interstitial Si near the interface of SiO2 on Si(001) (model 3), 0.2 Å into the amorphous SiO2 from interface 1, bonded to 2 O + 2 Si at charge +2, bonded to 1 O + 2 Si at charge 0
functional: HISS
remark: one site in one model; the defect moves or rebonds away from this site; its depth differs with its charge; the same calculation in HSE06 missed its lab check
E(+1/0) − EV, with EV of Si: 0.41 eV

an O vacancy with added H near the interface of HfO2/SiO2 on Si(001) (model 2), 0.0 Å into the Si from interface 1, the upper (001) face of Si against SiO2
functional: HISS
remark: one site in one model; the same calculation in HSE06 missed its lab check
E(+1/-1) − EV, with EV of Si: 1.12 eV

a Si vacancy near the interface of HfO2 on Si(001), 3.0 Å into the Si from interface 2, the lower (001) face of Si against HfO2, at a site bonded to 4 Si
functional: HSE06
remark: one site in one model; one charge is only metastable; this method missed its lab check
E(-1/-2) − EV, with EV of Si: 1.26 eV
distance of the (-1/-2) trap level below EC of Si: -0.13 eV
Et − Ev (-1/-2), a-HfO2: 4.09 eV
(-1/-2) charge transition level below the CBM of amorphous HfO2: 1.46 eV